SrCa$_{5}$O$_{6}$ (C2/m) / HSE06 / lattice thermal conductivity along a at 600 K by the Boltzmann equation in HSE06 4.23 W/(m K) / lattice thermal conductivity along b at 600 K by the Boltzmann equation in HSE06 3.64 W/(m K) / lattice thermal conductivity along c at 600 K by the Boltzmann equation in HSE06 4.39 W/(m K) / free path beyond which half of the heat is carried at 600 K by the Boltzmann equation in HSE06 19.1 nm / mean lattice thermal conductivity with one isotope of each element at 600 K by the Boltzmann equation in HSE06 4.07 W/(m K) / share of the heat-carrying phonons' scattering that is by four-phonon collisions at 600 K by the Boltzmann equation in HSE06 12.8 %